Simulation summary

Crystal	Symmetry	Method	Result
MoCu2	P6/mmm	r2SCAN	mass per unit volume 9.670 g/cc; average nearest-neighbour interatomic distance 2.452 Å; unit cell dimension a 4.211 Å; unit cell dimension c 2.494 Å; ⟨d⟩ from the Mo site to its 14 NNs 2.698 Å
Cd5HgSe2Te4	C2	r2SCAN	mass per unit volume 5.983 g/cc; average nearest-neighbour interatomic distance 2.754 Å; unit cell dimension a 6.436 Å; cell parameter along the b axis 19.18 Å; unit cell dimension c 6.436 Å; conventional unit-cell parameter β 90.02 deg
tetragonal LaY4Cu	P4/mmm, No. 123	PBEsol	mass per unit volume 5.533 g/cc; average nearest-neighbour interatomic distance 3.244 Å; unit cell dimension a 3.509 Å; unit cell dimension c 13.61 Å; ⟨d⟩ from the Cu site to its 8 NNs 2.979 Å
monoclinic Zr2Ti2Se7S	Cm, No. 8	r2SCAN+D3(BJ)	mass per unit volume 5.114 g/cc; average nearest-neighbour interatomic distance 2.545 Å; unit cell dimension a 12.13 Å; cell parameter along the b axis 7.302 Å; unit cell dimension c 8.757 Å; conventional unit-cell parameter β 133.7 deg